At the r2SCAN+rVV10 level, a short-circuited metal-insulator-metal stack (metal: Al(111), insulator: wurtzite Al$_{0.67}$Sc$_{0.33}$N(0001)) (8 cation planes thick, ordered alloy with zigzag chains of the rarer cation, fcc Al strained to fit the film, abrupt single-domain model, with 1 N removed and 1 O added for each outermost cation at its top interface, polarized away from the top interface, at the interface that the polarization points away from) (remark: not checked against measurements) shows an areal density of Sc(film)–Al(electrode) contacts of 7.2 per nm², a d$_{min}$(Sc_film–Al_electrode) of 3.05 Å and an average Sc–Al contact length (Sc in the film, Al in the electrode) of 3.17 Å.